Formula, Space group, System, Functional, Remark, Result
cubic Laves phase NbCr2, -, "Na atom occupying a Cr lattice site, 1 in 16", vdW-DF-cx, -, density of states within about 0.4 eV of the Fermi energy 0.948 states/eV per atom
CsCuZnSe2, Cmme, -, DFT-PBEsol, -, ε_s 10.5
Hf5Ga2C3, C2/m, "neutral Ga-site vacancy, 30-atom cell, from the pure elements", DFT-r2SCAN, -, formation energy 2.92 eV
La3RuSn, P21/m, -, vdW-DF-C09, -, density of states within about 0.2 eV of the Fermi energy 0.805 states/eV per atom
Zr6FeCo5, Cmmm, "(010) slab, 13.3 Å film", HISS, doubtful: it includes the strain energy of another functional's geometry, surface energy γ 2.19 J m⁻²
Ti2Co3Ir3, R-3m, -, SOGGA, -, density of states within about 0.4 eV of the Fermi energy 1.108 states/eV per atom; Hill shear modulus 153.0 GPa; VRH Young's modulus 390.0 GPa; single-crystal elastic constant C11 546.2 GPa; single-crystal elastic constant C12 184.8 GPa; single-crystal elastic constant C13 142.4 GPa
AgAlGeO4, I-4, "Pb atom occupying an Al lattice site, 1 in 5", r2SCAN+rVV10, -, energy of substitution 6.75 eV
HfTiZn2, P4/mmm, "neutral Ti antisite on the Hf site, 32-atom cell, from the pure elements", r2SCAN+D3(BJ)-ATM, -, formation energy 0.08 eV
Ca5P3H, P63/mcm, "neutral P-site vacancy, 36-atom cell, from the pure elements", DFT-r2SCAN, -, formation energy 4.63 eV
Li2MgZnN2, R3m, "(11-20) slab, 5.2 Å film", DFT-HSE06, -, ionization energy 4.38 eV
Au4Si, C2221, -, DFT-HSE06, -, calculated energy gap 0.00 eV
Y3Sc2AlN6, C2/m, "(010) slab, 14.7 Å film", DFT-HSE06, -, electron affinity 1.90 eV
HfTi3Rh4Si4, Pm, -, DFT-r2SCAN, -, calculated energy gap 0.00 eV
NiAuZn3, P21/m, -, DFT-r2SCAN, -, atomic volume 13.7 Å3/atom
Pt2PdB, Cmcm, "(100) slab, 8.4 Å film", vdW-DF2, doubtful: it includes the strain energy of another functional's geometry, surface energy γ 1.14 J m⁻²
CsClF2, C2/m, "(100) slab, 12.5 Å film", DFT-HSE06, -, surface energy γ 0.07 J m⁻²
Ca2AsH, Cmcm, "Sc atom occupying a Ca lattice site (12-fold site), 1 in 16", DFT-HSE06, doubtful: it includes the strain energy of another functional's geometry, energy of substitution 0.57 eV
TaSn, -, "(001) film, about 11 Å thick, with Ge for the outermost Sn", DFT-HSE06, -, WF 4.05 eV
IrAl3, P63/mmc, "Pd atom occupying an Ir lattice site, 12.5% Pd", DFT-r2SCAN, -, lattice parameter a 4.277 Å; length of lattice vector c 7.744 Å; average distance from the dopant site to its 11 nearest neighbors 2.684 Å; relative change in volume per atom 0.301 %
Sr4P2ClBr, P2/m, "neutral P-site vacancy (site 1 of 2), 32-atom cell, from the pure elements", DFT-PBEsol, -, formation energy 3.53 eV
Ru6CuIr2Co6, Cm, -, DFT-PBEsol, not the ground state, density of states within about 0.4 eV of the Fermi energy 1.323 states/eV per atom; spin polarisation of the electronic states near the Fermi level -9.02 %; maximum local spin moment 1.258 Bohr magnetons; mixing energy relative to Ru2IrCo2 and Ru2CuCo2 in the R3m structure 8.756 meV per atom
Sc4InGeC2, P-6m2, "neutral Sc antisite on the Ge site, 32-atom cell, from the pure elements", r2SCAN+SOC, doubtful: it includes the strain energy of another functional's geometry, formation energy 1.77 eV
Y3NiGa3Si2, P31m, "neutral Y vacancy, 27-atom cell", DFT-r2SCAN, -, average outward breathing displacement of the defect's nearest neighbours -0.048 Å; largest host-atom relaxation distance 0.078 Å
η-AuSn4, Ccce, "(100) surface, 13.1 Å film", DFT-r2SCAN, "doubtful: the k-mesh, or the interpolation on it, may be too coarse", density of states within about 0.2 eV of the Fermi energy 0.496 states/eV per atom
MoIr2Co, I4/mmm, -, DFT-PBEsol, -, formation energy per atom -0.19 eV/atom
In2Ga2AlSb5, I-4m2, -, DFT-PBEsol, -, Hill shear modulus 25.24 GPa; VRH Young's modulus 64.32 GPa; single-crystal elastic constant C11 85.62 GPa; single-crystal elastic constant C12 21.26 GPa; single-crystal elastic constant C13 35.91 GPa; single-crystal elastic constant C33 69.90 GPa
YNiIn, P-62m, "(10-10) surface, 6.4 Å film", EV93, -, WF 2.62 eV
LaPt2Au2, Immm, -, DFT-r2SCAN, -, formation energy per atom -0.64 eV/atom
L12 VPd3, -, "Pt atom occupying a Pd lattice site, 1 in 24", DFT-r2SCAN, "doubtful: the cells may differ in a second way, such as a distortion that only some of them made, so their differences needn't come from the stated change", energy of substitution -0.74 eV
BaPtGa, P4/nmm, "(100) surface, 9.3 Å film", SevenNet-l3i5 (machine-learned potential), -, surface energy γ 0.52 J m⁻²
MgZn5S3Te3, P3m1, "neutral Zn-site vacancy (site 1 of 5), 36-atom cell, from the pure elements", DFT-HSE06, doubtful: it includes the strain energy of another functional's geometry, formation energy 3.19 eV
Sr2CoCuP2, P-6m2, "(11-20) slab, 5.9 Å film", DFT-HSE06, -, maximum local spin moment 1.874 Bohr magnetons